Calculations on Hf(OtBu)4 adsorbed on TiN(111), with a full layer of O in the places of the next N, and H on one O in three (adsorbed without dissociation, 0.62/nm²) with r2SCAN+rVV10 (remark: an idealized termination; at best metastable, as a reacted form is lower in r2SCAN+rVV10) yield a shortest bond from adsorbate Hf to surface O of 2.32 Å, a shortest hydrogen bond (O-H···O, from the surface's H to the acceptor) of 1.48 Å, a largest change in Hf-O bond length on adsorption of 0.104 Å, a largest change in C-O bond length on adsorption of 0.049 Å and a largest change in C-H bond length on adsorption of -0.010 Å.
With RPBE + transition-state theory with r2SCAN vibrations, we obtain for Al2Ti in Cmmm (stoichiometric composition, lattice parameter a smaller than b) (remark: the same calculation in r2SCAN missed its lab check on diffusion in compounds; a lower path may exist) a Arrhenius activation energy at 300 °C of the net-transport (not tracer) diffusivity of Ti (along a) of 3.46 eV, a log10 of the net-transport (not tracer) diffusivity of Ti in cm²/s at 100 °C (along a) of -47.2, a log10 of the net-transport (not tracer) diffusivity of Ti in cm²/s at 300 °C (along a) of -31.0 and a log10 of the net-transport (not tracer) diffusivity of Ti in cm²/s at 400 °C (along a) of -26.5.